Calculated properties

| Compound | System | Functional | Remark | Arithmetic mean of the Voigt and Reuss bulk moduli [GPa] | Hill-averaged shear modulus [GPa] |
|---|---|---|---|---|---|
| polar orthorhombic (Pca21) ZrO2 with Al on 6.25% of the cation sites and W on 3.12% of the cation sites | stress-free, one quasi-random Zr29Al2WO64 cell | HSE06 | not checked against measurements; uncertain, as one strain is very soft | 170 | 80 |